regular Si-Si bond with added O near the interface of SiO₂ on relaxed Si₀.₂₅Ge₀.₇₅(001), distance from interface 2 into the Si₀.₂₅Ge₀.₇₅: 0.7 Å by r2SCAN meta-GGA (remark: one site in one model; shallow levels aren't counted) -> charge state stable throughout the band gap of Si₀.₂₅Ge₀.₇₅ 0.00 e